Computed values

hR24-tungsten triboride [R-3m] by DFT (PBEsol) → mass per unit volume 9.90 g/cc, energy relative to competing phases -8 meV per atom, D(E<sub>F</sub>) 0.09 per eV per atom
Hf<sub>2</sub>N<sub>11</sub>ScTi<sub>6</sub> [C2/m] by DFT (r2SCAN) → mass per unit volume 6.30 g/cc, energy relative to competing phases 53 meV per atom, crystal binding energy relative to isolated atoms 6.68 eV/atom, D(E<sub>F</sub>) 0.23 per eV per atom
AcBO<sub>3</sub> [P2<sub>1</sub>/m] by DFT (r2SCAN) → V/N 14.0 A^3/atom
O<sub>32</sub>Ti<sub>13</sub>Zn<sub>6</sub> [R3] by r2SCANh → calculated E<sub>g</sub> (direct) 4.52 eV, mass per unit volume 4.34 g/cc, energy relative to competing phases 32 meV per atom
HgO<sub>6</sub>Zn<sub>5</sub> [P31m] by r2SCAN+rVV10 → bulk modulus B<sub>0</sub> 143 GPa
Ag<sub>2</sub>HfN<sub>2</sub>Zr<sub>2</sub> [R-3m] by DFT (r2SCAN) → V/N 15.5 A^3/atom
NTi<sub>3</sub> [R-3c] by DFT (r2SCAN) → V/N 13.8 A^3/atom
Dy<sub>2</sub>NaO<sub>4</sub>Rb [P6<sub>3</sub>/mmc] by DFT (r2SCAN) → mass per unit volume 6.73 g/cc, energy relative to competing phases 6 meV per atom
Al<sub>22</sub>Mg<sub>2</sub>Na<sub>2</sub>NiO<sub>41</sub>Ti<sub>2</sub> [C2/m] by DFT (r2SCAN) → shear modulus 94 GPa, Young's modulus E 238 GPa
Al<sub>2</sub>NTi<sub>2</sub> [R-3m] by DFT (r2SCAN) → mass per unit volume 3.91 g/cc, crystal binding energy relative to isolated atoms 5.25 eV/atom, D(E<sub>F</sub>) 0.537 per eV per atom
CuGeKS<sub>3</sub> [P222<sub>1</sub>] by DFT (r2SCAN) → shear modulus 26 GPa, Young's modulus E 67 GPa
Al<sub>36</sub>Fe<sub>17</sub> [P4/mmm], NSP calculation by DFT (r2SCAN) → mass per unit volume 4.74 g/cc, crystal binding energy relative to isolated atoms 4.16 eV/atom, D(E<sub>F</sub>) 0.176 per eV per atom
BiO<sub>6</sub>ScSn [Pnc2] by r2SCAN+rVV10 → magnetic moment per atom 0.00 Bohr magnetons per atom
LaNRu<sub>2</sub>Sb [Cmcm] by DFT (r2SCAN) → bulk modulus B<sub>0</sub> 149 GPa
Ba<sub>12</sub>O<sub>36</sub>RhSr<sub>5</sub>U<sub>6</sub> [P-1] by hybrid DFT (HSE06) → calculated energy gap 2.96 eV
Cs<sub>2</sub>F<sub>2</sub>HfO<sub>8</sub>Sr<sub>2</sub>Ti<sub>2</sub>(100) surface [Fmm2] by r2SCAN+rVV10 → specific surface energy 0.18 J/m²
Ni<sub>2</sub>Y(10-11) surface [P6/mmm] by DFT (r2SCAN) → specific surface energy 1.45 J/m²
Mo<sub>7</sub>S<sub>13</sub> [Pmn2<sub>1</sub>] by hybrid DFT (HSE06) → calculated energy gap 0.47 eV
Ca4Al2Si2O11 [C2], (31-1) surface by DFT (r2SCAN) → specific surface energy 1.27 J/m²
CrIr<sub>5</sub>Mn<sub>5</sub>PdRh(001) surface [I4mm], slab: large by RPBE → nitrogen adsorption energy calculated with the RPBE functional -0.64 eV, oxygen adsorption energy calculated with the RPBE functional 0.68 eV, RPBE adsorption energy difference E<sub>ads</sub>(N) − E<sub>ads</sub>(O) -1.32 eV
Bi<sub>2</sub>Mg<sub>5</sub>Te<sub>2</sub> [P-4m2] by r2SCAN+rVV10 → formation enthalpy -0.62 eV/atom
As<sub>2</sub>Mg<sub>2</sub>Ra [P-3m1] by DFT (r2SCAN) → shear modulus 35 GPa, Young's modulus E 84 GPa
thallium(I) uranate [Cmce] by DFT (r2SCAN) → calculated E<sub>g</sub> (direct) 1.94 eV
CaIn<sub>8</sub>Sc<sub>7</sub>Te<sub>16</sub> [C2/m] by r2SCAN+rVV10 → bulk modulus B<sub>0</sub> 38 GPa